Calculated properties

Within r²SCAN+U, Bi2F8Fe [C2/m, No. 12] is found to have a bulk-to-shear modulus ratio of 2.66, a longitudinal elastic wave velocity (vl) of 3.94 km s⁻¹, a shear sound velocity of 1.97 km s⁻¹, a mean acoustic wave velocity of 2.21 km s⁻¹, a TD of 270 K and a minimum lattice thermal conductivity of 0.73 W/m·K.